Simulation summary

[r²SCAN] tetragonal Rh2PtNi in P4/mmm, tetragonal, substitutional Ir on the Pt site (Ir_Pt), 1 in 8 (remark: doubtful): substitutional energy = 0.17 eV
[HSE06+D3(BJ)] trigonal Hf2TiTe6 in P-31m, trigonal: computed band gap = 0.00 eV
[PET-OMat-S (machine-learned potential)] tetragonal Cu4MnSe4 in I-42m, tetragonal, (001) facet, 5.6 Å film: surface energy = 0.53 J m⁻²
[PET-OMAD-S (machine-learned potential)] Sc2Mo2BC2 in P1: bulk elastic modulus = 149 GPa
[r²SCAN] monoclinic Fe3Co2Pt3Ni4 in Pm, monoclinic, substitutional Cu on the Ni site (Cu_Ni) (next to 4 Fe, 5 Ni and 3 Pt), 1 in 8: density of states within about 0.4 eV of the Fermi energy = 0.554 states/eV per atom, spin polarization near the Fermi level = -45.80 %, M_tot per cell = 33.92 Bohr magnetons, max. atomic spin moment m_s = 3.298 Bohr magnetons
[HSE] triclinic Ag5In4 in P-1, triclinic, (010) facet, 9.1 Å film: computed band gap = 0.00 eV
[r2SCAN+SOC] tetragonal Au4Cu in I4/mmm, tetragonal, (101) facet, 11.3 Å film: density of states within about 0.2 eV of the Fermi energy = 0.297 states/eV per atom
[TM] Fe2Si3 in P-3m1, Ru substituting for Fe, 1 in 18 (remark: doubtful: it includes the strain energy of another functional's geometry): substitutional energy = 0.30 eV
[r²SCAN] tetragonal RhIn5 in I4/mcm, tetragonal: density of states within about 0.4 eV of the Fermi energy = 0.392 states/eV per atom
[r2SCAN+rVV10] B1 calcia, substitutional Mn on the Ca site (Mn_Ca), 1 in 16: M_tot per cell = 5 Bohr magnetons, max. atomic spin moment m_s = 4.467 Bohr magnetons
[GGA-PBEsol] monoclinic Pb3Zr2TiO9 in Cm, monoclinic, substitutional Bi on the Pb site (Bi_Pb) (7-fold site), 1 in 9: substitutional energy = 1.50 eV
[r2SCAN+D4] tetragonal ordered CdS0.25Te0.75 in P-4m2, tetragonal, neutral S-on-Te antisite defect (S_Te) (site 1 of 2), 32-atom cell, from the pure elements: ΔE_f = -0.49 eV
[HSE] monoclinic Cu2Al2S3Se in C2, monoclinic, substitutional Mn on the Cu site (Mn_Cu), 1 in 8 (remark: doubtful: the cell isn't fully relaxed): computed widest DOS gap near the Fermi level E_F = 2.561 eV, computed electronic gap between occupied and empty levels = 0.000 eV, M_tot per cell = 4.5 Bohr magnetons, max. atomic spin moment m_s = 4.365 Bohr magnetons
[r²SCAN] rhombohedral Mn3C2 in R-3c, rhombohedral (remark: doubtful: two programs disagree under PBEsol): formation enthalpy = -0.06 eV atom⁻¹
[PET-MAD-S 1.6 (machine-learned potential)] orthorhombic Sc2Ir5B4 in Fmmm, orthorhombic, neutral B monovacancy (V_B), 33-atom cell, from the pure elements: ΔE_f = 0.92 eV
[HSE12] tetragonal Sr2Pt4CuAl3 in P-4m2, tetragonal, substitutional In on the Al site (In_Al) (4-fold site), 1 in 12: density of states within about 0.4 eV of the Fermi energy = 0.353 states/eV per atom
[MACE-MPA-0+D3(BJ) (machine-learned potential)] CuGaTeS in Cc: bulk elastic modulus = 64 GPa
[r2SCAN+D3(BJ)] hexagonal GaTe in P63/mmc, In substituting for Te, 1 in 16: substitutional energy = 2.35 eV
[GGA-PBEsol] trigonal Ta4Nb4CN3 in P3m1, trigonal, neutral N monovacancy (V_N) (site 2 of 3), 48-atom cell: density of states within about 0.4 eV of the Fermi energy = 0.480 states/eV per atom
[r²SCAN] orthorhombic AgCuBiO4 in Imma, orthorhombic, neutral Bi interstitial (Bi_i), 28-atom cell: density of states within about 0.4 eV of the Fermi energy = 0.258 states/eV per atom, spin polarization near the Fermi level = 18.45 %, M_tot per cell = 1.012 Bohr magnetons, max. atomic spin moment m_s = 0.538 Bohr magnetons
[BEEF-vdW] tetragonal Cs2TlCl5 in I4mm, tetragonal, neutral Cl monovacancy (V_Cl) (1-fold site), 32-atom cell, from the pure elements (remark: doubtful: it includes the strain energy of another functional's geometry): ΔE_f = 1.44 eV
[GGA-PBEsol] tetragonal IrCu7 in P4/mmm, tetragonal, neutral Ir monovacancy (V_Ir), 32-atom cell, Cu-rich: ΔE_f = 1.29 eV
[GGA-PBEsol] BaSr2In3Sn3H3 in R3: orientationally averaged effective hole mass (harmonic average) = 0.086 m_e, ΔH_mix relative to BaInSnH (P3m1) and SrInSnH (P3m1) = 0.291 meV/atom
[r2SCAN+rVV10] tetragonal Mg3Zn3B2N6 in I4mm, tetragonal: energy at which optical absorption first reaches 10 per micrometre = 3.881 eV, reflectance R at λ = 589 nm = 17.46 %, index of refraction at 589 nm = 2.433, k (589 nm) = 0.069, index of refraction at 193 nm = 2.099, k (193 nm) = 0.973